DFT results

r2SCAN+D3(BJ) predicts that antifluorite Be$_2$B (111) (10.6 Å film) (remark: doubtful: it includes the strain energy of another functional's geometry) has a surface energy σ of 2.18 J/m².
PET-MAD-S 1.6+D3(BJ) (machine-learned potential) predicts that Zr$_2$IrAuSn$_2$ (11$\bar{2}$0) in R3m, #160 (4.5 Å film) has a surface energy σ of 1.84 J/m².
MEAM (force field) predicts that L10 PtFe (110) in P4/mmm, #123 (7.6 Å film) has a surface energy σ of 2.76 J/m².
PET-OMAD-S (machine-learned potential) predicts that Pt$_2$GeSi (100) in Pmma, #51 (7.5 Å film) has a surface energy σ of 0.72 J/m².
DFT (LDA) gives L12 Ni$_3$Fe (111) in Pm$\bar{3}$m, #221 (6.0 Å film) (remark: doubtful: it includes the strain energy of another functional's geometry) a surface energy σ of 2.61 J/m².
rSCAN gives In$_2$AlSb$_3$ (100) in I$\bar{4}$m2, #119 (4.5 Å film) (remark: doubtful: it includes the strain energy of another functional's geometry) a surface energy σ of 0.41 J/m².
DFT-PBEsol predicts that WN$_2$ (11$\bar{2}$0) in P$\bar{6}$m2, #187 (7.2 Å film) has a surface energy σ of 3.76 J/m².
MACE-MPA-0 (machine-learned potential) gives the (100) surface of ZnO in P42/mnm (8.3 Å film) a surface energy σ of 0.57 J/m².